| crystal | space group | system | experiment | functional | remark | result |
|---|---|---|---|---|---|---|
| Na2CuTiS4 | P-6m2 | Cl substituting for S (next to 3 Ti), 25% Cl | - | DFT-PBEsol | - | density of states within about 0.4 eV of the Fermi energy 0.371 states/eV per atom |
| reidite (ZrSiO4) | I41/a | - | ZrSiO4 (body-centred tetragonal, I41/amd): band gap = 6.5 eV (approximate experimental value) | HSE06@PBE | - | calculated band gap E$_{g}$ 6.5 eV |
| Ba2Fe4P3Br3 | Amm2 | - | - | PET-OMat-S (machine-learned potential) | - | atomic volume 24 Å³ per atom |
| TiCoSb | R3m, no. 160 | iron replacing cobalt, under -2% of biaxial strain in the (111) plane (on the ordered crystal's own axes), 25% Fe | - | DFT-PBEsol | - | lattice parameter along the a axis 4.031 Å; c-axis length 10.34 Å; average distance from the impurity site to the 8 nearest atoms 2.503 Å; lattice volume change on a per-atom basis 0.749 % |
| (11$\bar{2}$0) wurtzite GaP surface | - | 5.8 Å film | GaP (zincblende, F-43m): electron affinity = 3.8 eV (298 K) | PBEsol+D3(BJ) | - | electron affinity χ 4.6 eV |
| (001) RhCo surface | C2/m, no. 12 | 11.8 Å film | - | DFT-r2SCAN | - | workfunction 4.7 eV |
| bütschliite K$_{2}$CaC$_{2}$O$_{6}$ | - | barium replacing potassium, 1 in 8 | - | DFT-PBE | doubtful | net spin magnetisation per cell 0.250 μB; largest single-site spin moment (m$_{max}$) 0.013 μB |
| ordered ThSi$_{0.5}$Ge$_{0.5}$ | - | film, in (010) orientation,, about 12 Å thick (on the ordered crystal's own axes), with Lu for the outermost Th | - | DFT-r2SCAN | - | density of states within about 0.2 eV of the Fermi energy 0.710 states/eV per atom |